Calculated properties

compound & space group & system & theory & remark & result \\
\hline
Sr_i in a-SiBCN:H (8% H) & - & charge 0, mean over cells' lowest sites & r²SCAN & this method missed its lab check; the glass is a bond-switching model; the guest binds to a flaw of the glass in some cells & distance from Sr to its nearest atom 2.44 Å \\
grain boundary diffusion of Ag along the Σ5 (310)[001] symmetric tilt grain boundary in fcc Rh & - & - & GGA-PBEsol & the same calculation in r2SCAN missed its lab check; may depend on the cell's width & activation energy including any defect formation (along [001]) 2.10 eV; activation energy including any defect formation (along [1-30]) 2.26 eV; activation energy in the easiest direction minus the bulk's -1.72 eV; activation energy in the easiest direction minus the bulk's, plus the segregation energy -2.44 eV \\
Pd₂Si (palladium silicide) & No. 189 & interstitial zinc (Znᵢ) diffusion & optB86b-vdW on r2SCAN geometries & not checked against measurements; a lower path may be missing & migration barrier (within the (001) plane) 3.32 eV; upper bound on the migration barrier (in all three dimensions) 3.44 eV; solution energy at the highest saddle (against bulk Zn) 3.34 eV \\
AlN(0001), with three F for every four top Al atoms & - & surface Al atom (bonded to F and 3 N; 1.7 Å below the adsorbate-free surface's top heavy atom; one of 2 alike) beside intact adsorbed TiCl4, coverage 1.00 per nm² & HSE06 ΔSCF on r2SCAN+rVV10 geometries & its lab check passed, but had no case like this; the slab has an unscreened polarization field; the slab's own field lowers the top's lines by roughly 0.55 eV against the substrate's; its calibration, in a metal, may not carry over; a bond of the surface opens & core-level Al 2p3/2 binding energy (from the vacuum level of the adsorbate-free surface, calibrated to one measured line) 79.77 eV \\
interstitial F at the coincidence interface of C54 TiSi2(001) with N-terminated wurtzite AlN(000-1) & - & most stable site, one solute atom per 0.79 nm², matched at 4:9 surface cells, rotated by 0.1°, AlN strained by 2.5% and 1.9%, with a the shortest axis and c the longest & r²SCAN & an idealized interface, with no sites tried inside the AlN & shortest F-Ti distance from the solute 2.04 Å; shortest F-N distance from the solute 2.72 Å; Bader charge of the F solute -0.81 e; Hirshfeld magnetic moment of the F solute 0.00 μB; Voronoi volume of the F solute 13.5 Å³ \\
wurtzite gallium(III) nitride & - & arsenic substituting for nitrogen paired with beryllium substituting for gallium, charge 0, spin 1/2, about Cs symmetry, nucleus: Ga with 3 N at 1.92 to 1.94 Å and 1 As at 2.30 Å, 2.3 Å from the atom with the most spin, mean of 2 alike & HSE & - & quadrupole coupling eQVzz/h of ⁶⁹Ga 10.5 MHz; field-gradient asymmetry η 0.68; net spin on the atom (in its Voronoi cell) 0.018 electrons; net s spin on the atom (in its PAW sphere) -0.002 electrons; net p spin on the atom (in its PAW sphere) 0.004 electrons; net d spin on the atom (in its PAW sphere) 0.006 electrons \\
C dangling bond (backed by three Si) with added SH near the interface of Al2O3 on 4H-SiC(0001) & - & 1.1 Å into the 4H-SiC from interface 2, the C face, (000-1), of 4H-SiC against Al2O3 & HISS & one site in one model; a lower structure may be missing; the passivant also bonds to other atoms; the passivant doesn't stay bonded at the defect; the defect moves or rebonds away from this site; a nearby site is lower; a lower state of another sort isn't counted; its depth differs with its charge; the same calculation in HSE06 missed its lab check & transition level above valence band of 4H-SiC (0/-1) 2.43 eV \\
monoclinic zirconium dioxide & No. 14 & chromium substituting for zirconium, charge -1, spin 3/2, about C1 symmetry, nucleus: Cr with 6 O at 1.93 to 2.23 Å, part of the defect and with the most spin & HSE & transition-metal guests' couplings missed their lab check; the orbital term is left out, and may be large & isotropic ⁵³Cr hyperfine coupling a 31.6 MHz; axial ⁵³Cr hyperfine coupling b (A∥ = a + 2b) -1.22 MHz \\
platinum cobaltate delafossite & - & (10-10) top surface, current along [-12-10], single crystal with fully diffuse surfaces & r2SCAN + a Boltzmann size-effect model & not checked against measurements; its bulk resistivity comes from a calculation that missed its lab check & square-wire resistivity at 295 K (5 nm wide) 9.52 μΩ cm; square-wire resistivity at 295 K (10 nm wide) 6.34 μΩ cm; square-wire resistivity at 295 K (20 nm wide) 4.60 μΩ cm \\
α-cristobalite SiO₂(101) terminated by 4.9 non-geminal single silanol groups per nm² & - & reaction O-Ni(iPr-amd)* + H2 → O-NiH* + HiPr-amd (co-reactant's ligand exchange; following O-H* + Ni(iPr-amd)2 → O-Ni(iPr-amd)* + HiPr-amd; the grafted Ni is bonded to one O and one OH of the surface; iPr-amd = N,N'-diisopropylacetamidinato), 1.63 nm² cell & r2SCAN+rVV10 & this method missed its lab check on barriers; a spin crossing wasn't calculated; the reference surface isn't in its lowest form; the reference surface relaxed to a lower form; the saddle may be that of another motion & transition-state energy (relative to the separated reactants) 0.61 eV; reverse barrier (from the adsorbed products) 1.17 eV; overall barrier (largest rise from any state to a later one, desorption included) 1.94 eV \\
non-crystalline TiO₂ & - & reaction Ti-O + HBr → Ti-Br + H-O of one molecule with one Ti-O bond, lowest found in a search over such bonds & r2SCAN on r2SCAN+rVV10 geometries & the same calculation in r2SCAN+rVV10 missed its lab check on reaction energies; a learned potential made the glass; the search is unsure in glasses with a metal; the attacked bond doesn't fully break & reaction energy (from the free gas and the empty glass, negative if favourable) -0.05 eV \\
reaction Ni(tmeda)Cl2* → Ni(CH3N(CH2)CH2CH2N(CH3)CH3)Cl2* + H* on Al-terminated Ni2Al3(10-11) & - & tmeda: tetramethylethylenediamine & rev-vdW-DF2 & this method puts whole depositions too far uphill & reaction energy (each species adsorbed separately) -0.25 eV \\
Si(SiH₃)F₂-H + HF₂⁻ + NH₄⁺ (aq), Si-H bond cleavage (Si cluster) & - & 3 further explicit waters, etchant at 1 mol/L, its parts already together, associative path & ωB97M-V/C-PCM//B3LYP-D4 & this method missed its lab check; no saddle was found, so a constrained structure stands in for it & Gibbs energy of the first transition state relative to the separated reactants (Si-F forms, 25 °C) 32.7 kJ/mol \\
Si–N bond cleavage in water of the SiON model cluster Si(OSiH₃)₂(NH₂)–NHSiH₃ by HF with added H₃PO₄ & - & 3 further explicit waters, etchant at 1 mol/L, its parts already together, associative path & r2SCAN-D4/SMD//B3LYP-D4 & this method missed its lab check & Gibbs energy of the reactant complex relative to the separated reactants (25 °C) -2.6 kJ/mol; Gibbs energy of the first transition state relative to the separated reactants (Si-O forms, 25 °C) 9.4 kJ/mol; Gibbs energy of the first intermediate relative to the separated reactants (adduct, 25 °C) -22.2 kJ/mol; Gibbs energy of the second transition state relative to the separated reactants (2 H transfers, 25 °C) -8.7 kJ/mol; Gibbs energy of the second intermediate relative to the separated reactants (adduct, 25 °C) -28.8 kJ/mol; Gibbs energy of the third transition state relative to the separated reactants (Si-F forms and H transfer, 25 °C) 2.6 kJ/mol \\
TiRu & No. 221 & iridium substituting for titanium, rich limits set by the pure elements or spontaneous vacancies, ignoring other compounds & optB86b-vdW on r2SCAN geometries & not checked against measurements & solution energy (Ru-rich, Ir from bulk Ir) 0.90 eV; solution energy (Ti-rich, Ir from bulk Ir) 2.43 eV \\
Ge dangling bond with three O back-bonds plus an added F atom near the interface between GeO₂ and Ge(110) & - & 2.0 Å into the amorphous GeO2 from interface 2 & HISS & one site in one model; the site was built around H, so may be tight; a lower structure may be missing; not checked against measurements & binding energy (positive if bound) relative to a free F atom (charge 0 before and after) 5.22 eV; binding energy (positive if bound) relative to a free F atom (Fermi level at the VBM of Ge) 5.22 eV; binding energy (positive if bound) relative to a free F atom (Fermi level at mid-gap of Ge) 5.22 eV; binding energy (positive if bound) relative to a free F atom (Fermi level at the CBM of Ge) 5.13 eV \\